Simulation summary

Formula & Space group & System & lab value & Functional & Remark & Result \\
\hline
BaN2 & C2/c & - & - & r2SCAN+D3 & - & density 5.03 g/cm³; energy above competing phases -231 meV/atom; states at Fermi level 0.47 per eV per atom \\
rhombohedral PtHfSe2S2 & R-3m, #166 & - & - & r2SCAN+D4 & - & shear modulus 20.7 GPa; Young's modulus 52.2 GPa \\
triclinic NbVS6 & P-1, #2 & - & - & r2SCAN+rVV10 & - & volume 18 Å³/atom \\
tetragonal CaYNi2O4 & P4/mmm, #123 & - & - & DFT (r2SCAN) & - & volume 11 Å³/atom \\
hexagonal NaYPd2Sb2 & P63/mmc, #194 & - & - & DFT-PBEsol & - & computed band gap 0.0 eV \\
La4InAl3 & Amm2 & - & - & DFT (r2SCAN) & - & net magnetic moment 0.0 μB/atom \\
orthorhombic BaTl2 & Imma, #74 & - & - & DFT (r2SCAN) & - & volume 34 Å³/atom \\
ScNbCo2Bi2 & I-42d & - & - & r2SCAN+rVV10 & - & volume 19 Å³/atom \\
monoclinic Tl2SeO3 & Cc, #9 & - & - & DFT (r2SCAN) & - & mean electron effective mass 1.07 m_e \\
orthorhombic Ba2SiO4 & Pnma & start: r²SCAN & - & GW (G0W0 from r2SCAN) & - & computed band gap 7.5 eV \\
orthorhombic WOI3 & Immm, #71 & - & - & r2SCAN+rVV10 & - & volume 30 Å³/atom \\
orthorhombic Na3PaTe4 & Cmmm, #65 & - & - & r2SCAN+rVV10 & - & density 5.35 g/cm³; energy above competing phases 28 meV/atom; cohesive energy 3.63 eV/atom \\
monoclinic WO2Cl2 & Cc, #9 & - & WO2Cl2 (orthorhombic): density 4.67 g/cm³ (298 K) & r2SCAN+D4 & - & density 4.56 g/cm³; energy above competing phases -23 meV/atom \\
HAsO2 & Pca21 & - & - & hybrid DFT (HSE06) & - & computed least direct gap 5.04 eV \\
Sc3AuHg2N2 & P-3m1 & - & - & r2SCAN+rVV10, from the optical spectrum & - & plasma energy of the free electrons 3.56 eV \\
hexagonal ScMg6AlB4 & P-6m2, #187 & - & - & DFT (r2SCAN) & - & net magnetic moment 0.0 μB/atom \\
monoclinic K5Br7 & C2/m, #12 & - & - & r2SCAN+rVV10 & - & net magnetic moment 0.0 μB/atom \\
orthorhombic AlAsSe3 & Cmc21, #36 & - & - & a fit to the RPA's screening (on r2SCAN's bands) & - & inverse range of the screening 1.18 Å⁻¹ \\
cubic RbNbBr6 & F-43m, #216 & - & - & hybrid DFT (HSE06) & - & computed band gap 2.2 eV \\
orthorhombic BeTh2O4Se & Pbcm, #57 & - & - & hybrid DFT (HSE06) & without LO-TO splitting & highest zone-center phonon frequency 779 cm-1 \\
cubic AcTcN3 & Pm-3m, #221 & - & - & r2SCAN+rVV10 & - & formation energy -0.8 eV/atom \\
orthorhombic LaPS & Pnma, #62 & - & - & r2SCAN, of the electrons alone, at long wavelengths & - & birefringence 0.215; refractive index 3.053 \\
orthorhombic Fe3PdPt2 & Cmmm, #65 & - & - & r2SCAN+rVV10, from the Fermi surface & - & mean plasma frequency 6.29 eV \\
hexagonal Mg2IrSi & P63/mmc, #194 & - & - & DFT (r2SCAN) & - & phonon-limited resistivity at 300 K along the best direction in r2SCAN 5.88 μΩ cm; ratio of the highest to the lowest resistivity by direction in r2SCAN 37.74; phonon-limited resistivity at 77 K by Ziman's formula in r2SCAN 1.11 μΩ cm; rise of the phonon-limited resistivity with temperature at 300 K in r2SCAN 0.40 % per K; Drude lifetime of the electrons at 300 K in r2SCAN 20.8 fs; plasma energy in r2SCAN 5.19 eV \\
TiPN3 & Cc & temperature: 300 & - & Boltzmann equation in PET-MAD, on a structure that the potential relaxed and DFT didn't & - & mean lattice thermal conductivity at 300 K by the Boltzmann equation in a learned potential 9.33 W/(m K); lattice thermal conductivity in its best direction at 300 K by the Boltzmann equation in a learned potential 11.72 W/(m K); lattice thermal conductivity in its worst direction at 300 K by the Boltzmann equation in a learned potential 7.88 W/(m K); ratio of the best direction's lattice thermal conductivity to the worst's at 300 K by the Boltzmann equation in a learned potential 1.49; mean lattice thermal conductivity with one isotope of each element at 300 K by the Boltzmann equation in a learned potential 9.35 W/(m K); mean width of the phonons, as a share of their frequency, at 300 K by the Boltzmann equation in a learned potential 1.6 % \\
monoclinic Rb2WO4 & C2/m, #12 & - & - & DFT (r2SCAN) & - & static dielectric constant 6 \\
hexagonal TiCuSb & P63/mmc, #194 & - & - & DFT (r2SCAN) & - & density 7.65 g/cm³; energy above competing phases 176 meV/atom; cohesive energy 3.90 eV/atom; states at Fermi level 0.56 per eV per atom \\
orthorhombic K2PtAs2 & Cmcm, #63 & - & - & DFT (r2SCAN) & - & formation energy -0.6 eV/atom \\
Na3ScF6 & Fm-3m & - & Na3ScF6 (β, P21/c): refractive index 1.368 (at 589 nm, in the basal plane) & r2SCAN, of the electrons alone, at long wavelengths & - & birefringence 0.000; refractive index 1.389 \\
tetragonal Na2Sm3Hg2Tl2 & I4/mmm, #139 & - & - & DFT (r2SCAN) & 4f moments left out; the magnetic order is undecided & net magnetic moment 0.1 μB/atom \\
Sn2SeBr2 & R-3m & - & - & rev-vdW-DF2 & - & volume 31 Å³/atom \\
PbSb2O6-type CaSb2O6 & - & - & - & a calculation of effective masses (r2SCAN on HSE06's structure, without spin-orbit coupling) & - & hole mass in the lightest direction 2.58 mₑ; hole mass in the heaviest direction 8.31 mₑ; holes' distance to the next band at their edge 0.49 eV; least vertical distance from the electrons' band to the next, near its edge, in r2SCAN 3.01 eV; holes' least distance to the next band, among the states near their edge 0.13 eV \\